Calculated properties

r2SCAN+rVV10 gives GaAs(100)-(2×2), ending in As-S pairs (remark: a thin slab's edges, which may be those of its other face) a VBM energy with respect to the vacuum level of -5.52 eV and an absolute CBM position (vacuum level at 0) of -4.26 eV.
r2SCAN+rVV10 predicts that amorphous SiO2 with 4.1 OH per nm² (remark: one small patch, and a learned potential made the glass; the surface is metastable, as it has a lower form; a thin slab's edges, which may be those of its other face) has a VBM energy with respect to the vacuum level of -8.15 eV and an absolute CBM position (vacuum level at 0) of -1.94 eV.
r2SCAN+rVV10 gives bare bixbyite In2O3(111) (remark: a thin slab's edges, which may be those of its other face) a VBM energy with respect to the vacuum level of -6.50 eV and an absolute CBM position (vacuum level at 0) of -5.09 eV.
HSE06//r2SCAN+rVV10 gives hydroxylated β-Ga2O3(010), with 5.8 terminal OH and 5.8 bridging OH per nm² (remark: a thin slab's edges, which may be those of its other face) a VBM energy with respect to the vacuum level of -7.78 eV and an absolute CBM position (vacuum level at 0) of -3.10 eV.